First-principles data

Formula & System & Theory & Remark & Result \\
\hline
In-Ga-Zn oxide (amorphous, 1:1:4 metal atomic ratio) & Zn atom (bonded to 4 O; to 5 O without the defect; 3.72 Å from the defect) at interstitial H (charge +1; as a hydroxyl; nearest metals Zn at 2.4 Å, In at 2.5 Å, Zn at 2.5 Å, In at 2.6 Å and Zn at 2.7 Å) & r2SCAN meta-GGA & such values missed their lab check; a learned potential made the glass; includes a lasting rearrangement of the glass & quadrupole coupling C_Q of ⁶⁷Zn 22.5 MHz; field-gradient asymmetry η 0.83 \\
In-Ga-Zn oxide (amorphous, 5:1:6 metal atomic ratio) & Zn atom (bonded to 4 O; 2.88 Å from the defect) at interstitial H (charge -1; as H on metal; nearest metals In at 1.9 Å, In at 2.1 Å, Zn at 2.7 Å, Zn at 2.9 Å and In at 3.1 Å) & r2SCAN meta-GGA & such values missed their lab check; a learned potential made the glass; usually not the lowest form at this charge; the sign means little, as η is near 1 & quadrupole coupling C_Q of ⁶⁷Zn 18.3 MHz; field-gradient asymmetry η 0.97 \\
a-GaZnO (Ga:Zn = 2:1) & Zn atom (bonded to 5 O; 2.66 Å from the defect) at interstitial H (charge -1; as a hydroxyl; nearest metals Ga at 2.4 Å, Zn at 2.7 Å, Ga at 2.7 Å, Ga at 3.0 Å and Zn at 3.1 Å) & LAK on r2SCAN geometries & such values missed their lab check; a learned potential made the glass; metals trap two of the electrons & quadrupole coupling C_Q of ⁶⁷Zn -23.7 MHz \\
a-GaZnO (Ga:Zn = 1:5) & Zn atom (bonded to 3 O and 1 H; to 4 O without the defect; 1.67 Å from the defect) at interstitial H (charge -1; as H on metal; nearest metals Zn at 1.6 Å, Zn at 1.7 Å, Ga at 3.3 Å, Zn at 3.4 Å and Zn at 3.5 Å) & HSE06 on r2SCAN geometries & such values missed their lab check; a learned potential made the glass; usually not the lowest form at this charge; includes a lasting rearrangement of the glass & quadrupole coupling C_Q of ⁶⁷Zn 27.9 MHz \\
a-GaZnO (Ga:Zn = 1:1) & Zn atom (bonded to 4 O; 3.55 Å from the defect) at an O vacancy (charge +2; the missing O was bonded to 4 Zn; nearest metals Zn at 1.8 Å, Zn at 2.1 Å, Zn at 2.4 Å, Zn at 2.5 Å and Ga at 3.0 Å) & r2SCAN meta-GGA & such values missed their lab check; a learned potential made the glass & quadrupole coupling C_Q of ⁶⁷Zn 21.7 MHz; field-gradient asymmetry η 0.81 \\
amorphous In-Ga-Zn oxide (In:Ga:Zn = 2:1:3) & Zn atom (bonded to 4 O; 3.08 Å from the defect) at interstitial H (charge -1; as a hydroxyl; nearest metals Ga at 2.3 Å, Zn at 2.6 Å, Ga at 2.6 Å, In at 2.8 Å and In at 2.8 Å) & LAK on r2SCAN geometries & such values missed their lab check; a learned potential made the glass; metals trap two of the electrons, and in HSE06 such forms are almost never as stable as charge +1; includes a lasting rearrangement of the glass; the sign means little, as η is near 1 & quadrupole coupling C_Q of ⁶⁷Zn 17.0 MHz \\
amorphous In-Ga-Zn oxide (In:Ga:Zn = 2:3:1) & Zn atom (bonded to 4 O; 3.43 Å from the defect) at an O vacancy with one H 2.5 Å away (charge -1; as H on metal; the missing O was bonded to 2 Ga and 1 Zn; the metals nearest to the vacant site are Ga at 1.4 Å, Zn at 1.6 Å, Ga at 2.9 Å, Ga at 3.4 Å and Zn at 3.4 Å) & LAK on r2SCAN geometries & such values missed their lab check; a learned potential made the glass; metals trap two of the electrons, and in HSE06 such forms are almost never as stable as charge +1; the sign means little, as η is near 1 & quadrupole coupling C_Q of ⁶⁷Zn 21.4 MHz \\
a-InZnO (In:Zn = 1:5) & Zn atom (bonded to 5 O; 2.79 Å from the defect) at interstitial H (charge +1; as a hydroxyl; nearest metals Zn at 2.3 Å, Zn at 2.4 Å, Zn at 2.6 Å, Zn at 2.7 Å and Zn at 2.8 Å) & LAK on r2SCAN geometries & such values missed their lab check; a learned potential made the glass; includes a lasting rearrangement of the glass & quadrupole coupling C_Q of ⁶⁷Zn 9.2 MHz \\
amorphous In-Ga-Zn oxide (In:Ga:Zn = 3:2:1) & Zn atom (bonded to 4 O at 1.93 to 2.16 Å), defect-free, quenched sample 6 & r2SCAN meta-GGA & such values missed their lab check; a learned potential made the glass & quadrupole coupling C_Q of ⁶⁷Zn 29.7 MHz; field-gradient asymmetry η 0.23 \\
a-InZnO (In:Zn = 5:1) & Zn atom (bonded to 4 O at 1.95 to 2.02 Å), pristine structure from quench run 5 & HSE06 on r2SCAN geometries & such values missed their lab check; a learned potential made the glass & quadrupole coupling C_Q of ⁶⁷Zn 26.6 MHz \\
In-Ga-Zn oxide (amorphous, 2:1:2 metal atomic ratio) & Zn atom (bonded to 5 O; to 4 O without the defect; 3.31 Å from the defect) at an O vacancy with one H 3.2 Å away (charge -1; as H on metal; the missing O was bonded to 1 In, 1 Ga and 2 Zn; the metals nearest to the vacant site are Ga at 1.5 Å, In at 1.9 Å, Zn at 2.2 Å, In at 3.0 Å and In at 3.6 Å) & HSE06 on r2SCAN geometries & such values missed their lab check; a learned potential made the glass; metals trap two of the electrons, and in HSE06 such forms are almost never as stable as charge +1; the sign means little, as η is near 1 & quadrupole coupling C_Q of ⁶⁷Zn -5.8 MHz \\
amorphous In-Ga-Zn oxide (In:Ga:Zn = 4:1:1) & Zn atom (bonded to 4 O; 3.58 Å from the defect) at an O vacancy holding one H (charge +1; as H on metal; the missing O was bonded to 2 In, 1 Ga and 1 Zn; nearest metals Ga at 1.6 Å, Zn at 2.1 Å, In at 2.4 Å, In at 2.5 Å and Ga at 3.2 Å) & LAK on r2SCAN geometries & such values missed their lab check; a learned potential made the glass & quadrupole coupling C_Q of ⁶⁷Zn -14.6 MHz \\
a-InZnO (In:Zn = 1:3) & Zn atom (bonded to 4 O; 3.82 Å from the defect) at interstitial H (charge +1; as a hydroxyl; nearest metals Zn at 2.4 Å, Zn at 2.5 Å, In at 2.6 Å, In at 2.9 Å and Zn at 2.9 Å) & HSE06 on r2SCAN geometries & such values missed their lab check; a learned potential made the glass; includes a lasting rearrangement of the glass & quadrupole coupling C_Q of ⁶⁷Zn 20.7 MHz \\
amorphous In-Ga-Zn oxide (In:Ga:Zn = 4:2:3) & Zn atom (bonded to 5 O; 3.15 Å from the defect) at an O vacancy holding one H (charge -1; as H on metal; the missing O was bonded to 3 In and 1 Zn; nearest metals In at 2.0 Å, In at 2.0 Å, Zn at 2.3 Å, In at 2.7 Å and Zn at 3.2 Å) & LAK on r2SCAN geometries & such values missed their lab check; a learned potential made the glass; it may ionize in a larger cell; metals trap two of the electrons, and in HSE06 such forms are almost never as stable as charge +1; the sign means little, as η is near 1 & quadrupole coupling C_Q of ⁶⁷Zn 14.1 MHz \\
a-GaZnO (Ga:Zn = 1:2) & Zn atom (bonded to 4 O; 3.75 Å from the defect) at an O vacancy (charge 0; the missing O was bonded to 1 Ga and 3 Zn; nearest metals Zn at 1.4 Å, Zn at 1.8 Å, Zn at 1.8 Å, Ga at 3.2 Å and Zn at 3.2 Å) & r2SCAN meta-GGA & such values missed their lab check; a learned potential made the glass; includes a lasting rearrangement of the glass & quadrupole coupling C_Q of ⁶⁷Zn 33.7 MHz; field-gradient asymmetry η 0.32 \\
In-Ga-Zn oxide (amorphous, 1:3:6 metal atomic ratio) & Zn atom (bonded to 4 O at 1.89 to 2.10 Å) (the higher in coupling of 2 such), pristine structure from quench run 8 & HSE06 on r2SCAN geometries & such values missed their lab check; a learned potential made the glass & quadrupole coupling C_Q of ⁶⁷Zn 32.3 MHz \\
In-Ga-Zn oxide (amorphous, 1:2:1 metal atomic ratio) & Zn atom (bonded to 5 O; 3.23 Å from the defect) at an O vacancy (charge 0; the missing O was bonded to 1 In, 1 Ga and 1 Zn; nearest metals Ga at 1.6 Å, Zn at 1.8 Å, In at 2.5 Å, Zn at 3.2 Å and Ga at 3.3 Å) & LAK on r2SCAN geometries & such values missed their lab check; a learned potential made the glass & quadrupole coupling C_Q of ⁶⁷Zn 22.1 MHz \\
a-InZnO (In:Zn = 2:1) & Zn atom (bonded to 4 O at 1.91 to 2.18 Å), pristine structure from quench run 5 & r2SCAN meta-GGA & such values missed their lab check; a learned potential made the glass & quadrupole coupling C_Q of ⁶⁷Zn 28.0 MHz; field-gradient asymmetry η 0.19 \\
amorphous In-Zn oxide (In:Zn = 1:2) & Zn atom (bonded to 4 O; 2.43 Å from the defect) at interstitial H (charge -1; as a hydroxyl; nearest metals Zn at 2.4 Å, Zn at 2.4 Å, Zn at 2.4 Å, Zn at 2.4 Å and In at 2.5 Å) & HSE06 on r2SCAN geometries & such values missed their lab check; a learned potential made the glass; it may ionize in a larger cell; metals trap two of the electrons, and in HSE06 such forms are almost never as stable as charge +1 & quadrupole coupling C_Q of ⁶⁷Zn 22.1 MHz \\
In-Ga-Zn oxide (amorphous, 1:4:1 metal atomic ratio) & Zn atom (bonded to 5 O at 1.89 to 2.34 Å), pristine structure from quench run 5 & HSE06 on r2SCAN geometries & such values missed their lab check; a learned potential made the glass & quadrupole coupling C_Q of ⁶⁷Zn -28.0 MHz \\
amorphous In-Ga-Zn oxide (In:Ga:Zn = 3:1:1) & Zn atom (bonded to 4 O at 1.96 to 2.16 Å), defect-free, quenched sample 7 & r2SCAN meta-GGA & such values missed their lab check; a learned potential made the glass & quadrupole coupling C_Q of ⁶⁷Zn 14.3 MHz; field-gradient asymmetry η 0.89 \\
In-Ga-Zn oxide (amorphous, 1:3:2 metal atomic ratio) & Zn atom (bonded to 3 O; 3.23 Å from the defect) at interstitial H (charge -1; as a hydroxyl; nearest metals Ga at 2.4 Å, Ga at 2.7 Å, Ga at 2.7 Å, Zn at 2.7 Å and Zn at 2.7 Å) & LAK on r2SCAN geometries & such values missed their lab check; a learned potential made the glass; metals trap two of the electrons, and in HSE06 such forms are almost never as stable as charge +1; includes a lasting rearrangement of the glass & quadrupole coupling C_Q of ⁶⁷Zn 49.8 MHz \\